First-principles data

- In2SiGeO7 [#8]: PBEsol+D3(BJ) (remark: doubtful: it includes the strain energy of another functional's geometry) energy of mixing from In2Ge2O7 and In2Si2O7 in the C2/m structure 2.706 meV/atom